Calculated properties

compound & system & theory & remark & average H binding energy per atom relative to gas-phase ½ H$_{2}$, negative when exothermic [eV] \\
\hline
layer of atomic H on the Pd(111) surface & 15.1 H atoms/nm² & rev-vdW-DF2 & this method missed its lab check on pure metals & -0.51 \\
layer of atomic H on the Si/Ti-terminated C54-TiSi2(131) surface & axes a < b < c, 9.5 H atoms/nm² & r2SCAN+rVV10 on rescaled rev-vdW-DF2 geometries & the same calculation in rev-vdW-DF2 missed its lab check on pure metals & -0.24 \\